First-principles data

formula  symmetry  functional  ε″ (interband, 3 eV)  ε″ (interband, 5 eV)
Ca2Rh3IrP4  P-4m2  r2SCAN  8.8  6.4